Relaxed structures from a DFT study of the etch step (*O)SiF3 + HF(g) + H2O(g) → *OH + H2O(g) + SiF4(g) (HF breaking the last Si-O back bond, with H2O as the proton's relay) on α-cristobalite SiO2(101) with 4.9 single silanols per nm²

They can include metastable forms, forms that only their symmetry keeps from distorting, and reference structures, such as a clean host or a free molecule. Many lattices were held, and may come from another functional. Learned potentials proposed many of the starting structures, and made any amorphous part.

A slab (16 H, 64 O and 32 Si atoms), relaxed in r2SCAN+rVV10 with the first 40 atoms held:
112
Lattice="12.8567 0 0 -2.0524 12.6918 0 0 0 27.5" pbc="T T F"
H 7.08 2.814 6
H 3.353 5.987 6
H -0.375 9.16 6
H 8.755 12.333 6
H 1.73 0.184 6.474
H 10.859 3.357 6.474
H 7.132 6.53 6.474
H 3.405 9.703 6.474
O 5.86 1.102 7.332
O 2.133 4.275 7.332
O 11.262 7.448 7.332
O 7.535 10.621 7.332
Si 6.589 2.542 7.355
Si 2.862 5.715 7.355
Si -0.866 8.888 7.355
Si 8.264 12.061 7.355
Si 2.254 0.295 7.843
O 9.267 0.518 7.773
Si 11.383 3.467 7.843
O 5.539 3.691 7.773
Si 7.656 6.64 7.843
O 1.812 6.864 7.773
Si 3.929 9.813 7.843
O 10.941 10.037 7.773
O 0 2.816 7.898
O 9.129 5.989 7.898
O 5.402 9.162 7.898
O 1.675 12.335 7.898
Si 5.232 0.017 8.345
O 2.383 1.84 8.29
Si 1.505 3.19 8.345
O 11.512 5.013 8.29
Si 10.634 6.363 8.345
O 7.785 8.186 8.29
Si 6.907 9.536 8.345
O 4.058 11.358 8.29
O 7.806 2.577 8.414
O 4.078 5.75 8.414
O 0.351 8.923 8.414
O 9.481 12.096 8.414
Si 10.775 11.237 8.849
Si 9.107 1.72 8.853
O 10.409 2.677 8.864
Si 5.379 4.893 8.854
O 6.681 5.848 8.865
Si 1.65 8.067 8.855
O 2.954 9.021 8.867
O -0.772 12.187 8.868
O 5.257 0.623 9.841
O 1.535 3.828 9.826
O 10.67 7.009 9.821
O 6.928 10.178 9.823
O 10.525 10.66 10.337
O 8.929 1.153 10.354
O 5.187 4.327 10.357
O 1.451 7.511 10.362
O 0.119 2.123 11.233
O 9.205 5.329 11.206
O 5.464 8.515 11.231
Si 4.615 0.393 11.301
Si 0.873 3.557 11.267
Si 9.989 6.745 11.253
Si 6.258 9.93 11.265
O 1.738 11.687 11.301
O 3.61 1.619 11.619
O -0.166 4.747 11.604
O 8.964 7.944 11.589
O 5.248 11.14 11.608
Si 9.407 1.367 11.889
Si 5.666 4.54 11.892
Si 1.916 7.692 11.904
Si 11.032 10.831 11.862
O -0.356 10.179 12.008
O 10.88 0.755 12.134
O 7.14 3.932 12.133
O 3.396 7.097 12.132
O 9.526 2.934 12.269
O 5.777 6.106 12.274
O 2.006 9.248 12.345
O -1.673 12.388 12.27
O 5.769 0.396 12.431
Si 12.435 1.096 12.375
O 2.031 3.593 12.396
Si 8.688 4.308 12.363
O 11.146 6.751 12.386
Si 4.941 7.484 12.374
O 7.422 9.931 12.387
Si 1.155 10.621 12.367
Si -0.398 5.877 12.745
Si 8.73 9.054 12.747
O 8.353 0.597 12.832
Si 3.361 2.744 12.758
O 4.62 3.756 12.846
O 0.876 6.872 12.836
O 10.008 10.046 12.84
Si 5.063 12.248 12.785
O -0.178 1.785 13.833
O 8.914 5.028 13.811
O 5.139 8.186 13.833
O 1.272 11.368 13.813
H 0.734 1.754 14.158
O 3.009 2.029 14.18
H 9.816 4.972 14.162
O -0.754 5.159 14.164
H 6.044 8.191 14.178
O 8.386 8.314 14.156
H 4.832 10.575 14.243
O 4.926 11.535 14.228
H -0.396 4.276 14.316
H 8.681 7.399 14.255
H 3.457 1.197 14.373
H 1.163 10.837 14.606

A slab (4 F, 18 H, 65 O and 33 Si atoms), relaxed in r2SCAN+rVV10 with the first 40 atoms held:
120
Lattice="12.8567 0 0 -2.0524 12.6918 0 0 0 27.5" pbc="T T F"
H 7.08 2.814 6
H 3.353 5.987 6
H -0.375 9.16 6
H 8.755 12.333 6
H 1.73 0.184 6.474
H 10.859 3.357 6.474
H 7.132 6.53 6.474
H 3.405 9.703 6.474
O 5.86 1.102 7.332
O 2.133 4.275 7.332
O 11.262 7.448 7.332
O 7.535 10.621 7.332
Si 6.589 2.542 7.355
Si 2.862 5.715 7.355
Si -0.866 8.888 7.355
Si 8.264 12.061 7.355
Si 2.254 0.295 7.843
O 9.267 0.518 7.773
Si 11.383 3.467 7.843
O 5.539 3.691 7.773
Si 7.656 6.64 7.843
O 1.812 6.864 7.773
Si 3.929 9.813 7.843
O 10.941 10.037 7.773
O 0 2.816 7.898
O 9.129 5.989 7.898
O 5.402 9.162 7.898
O 1.675 12.335 7.898
Si 5.232 0.017 8.345
O 2.383 1.84 8.29
Si 1.505 3.19 8.345
O 11.512 5.013 8.29
Si 10.634 6.363 8.345
O 7.785 8.186 8.29
Si 6.907 9.536 8.345
O 4.058 11.358 8.29
O 7.806 2.577 8.414
O 4.078 5.75 8.414
O 0.351 8.923 8.414
O 9.481 12.096 8.414
Si 9.108 1.724 8.848
Si 5.373 4.891 8.849
Si 1.652 8.065 8.85
Si 10.777 11.234 8.848
O 10.413 2.672 8.868
O 6.68 5.843 8.865
O 2.952 9.026 8.865
O -0.775 12.19 8.869
O 5.261 0.648 9.831
O 1.516 3.832 9.826
O 10.71 7 9.823
O 6.918 10.176 9.831
O 5.137 4.298 10.331
O 1.477 7.473 10.338
O 10.546 10.625 10.326
O 8.934 1.171 10.364
O 9.253 5.31 11.178
Si 4.642 0.414 11.299
O 0.207 2.133 11.316
Si 0.924 3.591 11.305
Si 10.058 6.716 11.268
O 5.546 8.502 11.304
Si 6.335 9.911 11.312
O 1.811 11.69 11.311
O 9.027 7.915 11.597
O 3.631 1.611 11.665
O -0.128 4.748 11.686
O 5.338 11.126 11.715
Si 5.712 4.486 11.833
Si 11.111 10.779 11.833
Si 9.473 1.395 11.871
O 7.183 3.828 11.926
Si 1.998 7.661 11.861
O -0.266 10.149 11.945
O 10.934 0.75 12.097
O 3.47 7.032 12.055
O 5.868 6.047 12.209
O 2.129 9.229 12.245
O -1.61 12.346 12.211
O 9.573 2.943 12.318
Si 8.679 4.302 12.308
Si 1.246 10.573 12.335
O 5.85 0.448 12.382
Si 12.5 1.041 12.359
O 2.126 3.641 12.38
O 11.191 6.704 12.417
Si 5.005 7.407 12.381
O 7.538 9.935 12.388
Si 3.415 2.765 12.789
Si -0.313 5.899 12.83
O 0.948 6.912 12.822
Si 8.823 9.022 12.76
O 10.114 10.003 12.843
Si 5.123 12.313 12.775
O 8.458 0.61 12.875
O 4.724 3.712 12.855
O 8.742 5.078 13.729
O 1.369 11.247 13.812
O -0.214 1.585 13.897
O 5.14 7.996 13.883
H 0.675 1.769 14.236
O 3.022 2.112 14.222
H 8.727 7.355 14.236
H 6.031 8.094 14.24
O 8.482 8.289 14.168
O -0.391 5.304 14.317
O 4.907 11.708 14.269
H 9.23 4.65 14.462
H 3.625 1.478 14.628
H 1.328 10.659 14.573
H 11.712 4.798 14.653
H 9.656 1.119 14.76
H 11.196 1.381 14.868
O 10.334 1.52 15.322
H 10.272 2.896 15.418
F 5.13 0.393 15.539
F 10.315 3.916 15.471
Si 4.054 11.845 15.601
F 3.192 10.566 15.889
F 5.002 12.067 16.825

A slab (3 F, 15 H, 64 O and 33 Si atoms), relaxed in r2SCAN+rVV10 with the first 40 atoms held:
115
Lattice="12.8567 0 0 -2.0524 12.6918 0 0 0 27.5" pbc="T T F"
H 7.08 2.814 6
H 3.353 5.987 6
H -0.375 9.16 6
H 8.755 12.333 6
H 1.73 0.184 6.474
H 10.859 3.357 6.474
H 7.132 6.53 6.474
H 3.405 9.703 6.474
O 5.86 1.102 7.332
O 2.133 4.275 7.332
O 11.262 7.448 7.332
O 7.535 10.621 7.332
Si 6.589 2.542 7.355
Si 2.862 5.715 7.355
Si -0.866 8.888 7.355
Si 8.264 12.061 7.355
Si 2.254 0.295 7.843
O 9.267 0.518 7.773
Si 11.383 3.467 7.843
O 5.539 3.691 7.773
Si 7.656 6.64 7.843
O 1.812 6.864 7.773
Si 3.929 9.813 7.843
O 10.941 10.037 7.773
O 0 2.816 7.898
O 9.129 5.989 7.898
O 5.402 9.162 7.898
O 1.675 12.335 7.898
Si 5.232 0.017 8.345
O 2.383 1.84 8.29
Si 1.505 3.19 8.345
O 11.512 5.013 8.29
Si 10.634 6.363 8.345
O 7.785 8.186 8.29
Si 6.907 9.536 8.345
O 4.058 11.358 8.29
O 7.806 2.577 8.414
O 4.078 5.75 8.414
O 0.351 8.923 8.414
O 9.481 12.096 8.414
Si 9.109 1.722 8.849
O 10.41 2.678 8.866
Si 5.379 4.892 8.853
O 6.68 5.85 8.865
Si 1.65 8.064 8.853
O 2.952 9.022 8.867
Si 10.777 11.237 8.85
O -0.772 12.188 8.868
O 5.24 0.639 9.835
O 1.542 3.835 9.821
O 10.676 7.017 9.816
O 6.899 10.175 9.832
O 5.199 4.303 10.347
O 1.451 7.48 10.347
O 10.542 10.66 10.34
O 8.943 1.149 10.351
O 0.153 2.121 11.232
O 9.21 5.345 11.198
Si 4.601 0.416 11.297
Si 0.889 3.565 11.266
Si 10.003 6.756 11.252
O 5.48 8.527 11.299
Si 6.278 9.933 11.301
O 1.769 11.689 11.319
O 3.591 1.624 11.646
O -0.164 4.742 11.603
O 8.984 7.958 11.594
O 5.276 11.146 11.688
Si 9.458 1.385 11.87
Si 5.698 4.524 11.874
Si 1.943 7.656 11.881
Si 11.072 10.829 11.86
O -0.315 10.176 11.996
O 10.92 0.756 12.12
O 7.171 3.906 12.112
O 3.417 7.041 12.088
O 9.575 2.951 12.239
O 5.818 6.091 12.232
Si 8.712 4.312 12.349
O 2.051 9.217 12.289
O -1.632 12.386 12.264
O 5.793 0.46 12.394
Si 12.476 1.092 12.373
O 2.047 3.618 12.393
O 11.162 6.755 12.382
Si 4.95 7.445 12.394
O 7.468 9.956 12.394
Si 1.203 10.588 12.362
Si -0.385 5.876 12.742
O 8.402 0.628 12.834
Si 3.371 2.771 12.775
O 4.657 3.748 12.84
O 0.898 6.858 12.829
Si 8.768 9.066 12.757
O 10.053 10.049 12.845
Si 5.081 12.333 12.76
O -0.148 1.775 13.834
O 8.933 5.016 13.804
O 1.359 11.272 13.831
O 5.081 8.05 13.889
H 0.757 1.728 14.177
O 3.011 2.116 14.217
H 9.834 4.967 14.157
O -0.75 5.168 14.164
H 5.972 8.19 14.233
O 8.429 8.334 14.168
O 4.867 11.708 14.249
H -0.373 4.297 14.335
H 8.716 7.418 14.272
H 3.634 1.497 14.615
H 1.375 10.687 14.596
F 5.151 0.466 15.534
Si 4.055 11.901 15.597
F 3.165 10.65 15.932
F 5.022 12.12 16.807
